Computed values

At the r2SCAN+D4 level, monoclinic C₆H₆S₆ (P2₁/c) ([010] axis strained uniaxially by +2.4%) shows a mean electron mass of 1.65 m_e.
At the DFT (r2SCAN) level, orthorhombic V₆Cr₅In (Immm) shows a density of 7.266 g/cm³, a mean distance to the nearest neighbour of 2.484 Å, a lattice constant a of 4.191 Å, a lattice constant b of 5.962 Å, a lattice constant c of 12.45 Å and a mean distance from the In site to its 14 nearest neighbours of 2.791 Å.
According to DFT (PBEsol), monoclinic CaPb₂Te₃ (C2/c) (remark: doubtful) has a mean electron mass of 0.17 m_e.
At the DFT (PBEsol) level, orthorhombic Co₅Ni₃Cu₂ (Amm2) shows a lattice constant a of 4.010 Å, a lattice constant b of 2.460 Å, a lattice constant c of 21.45 Å, a density of 9.382 g/cm³ and a mean distance to the nearest neighbour of 2.451 Å.
According to DFT (PBEsol), rhombohedral NaLiGeTeO₆ (R3) has an energy of formation of -1.67 eV/atom.
At the LDA+SOC level, tetragonal Hf₂Rh₃ (I4/mmm) shows a density of states within about 0.2 eV of the Fermi level of 0.585 states/eV per atom.
According to DFT (PBEsol), smithsonite (ZnCO3) (R-3c) has a lowest optical phonon at the zone centre (negative if imaginary) of 150.5 cm⁻¹, a mean electronic relative permittivity of 3.486, a long-wavelength refractive index (mean over directions) of 1.867 and a birefringence (extraordinary less ordinary index) of -0.255. In experiments on it, the refractive index is 1.7 and the size of the birefringence is 0.23 (smithsonite, at 589 nm).
At the PET-MAD-S 1.6 (machine-learned potential) level, TaNb2MoC4 (P-1) (P-1 order) shows a shear modulus (Hill average) of 141.9 GPa, a Young's modulus (Hill average) of 360.6 GPa, a highest zone-centre vibration of the computed cell of 662.7 cm⁻¹, a Poisson's ratio (Hill average) of 0.270, a longitudinal speed of sound in a polycrystal of 6.858 km/s and a transverse speed of sound in a polycrystal of 3.849 km/s.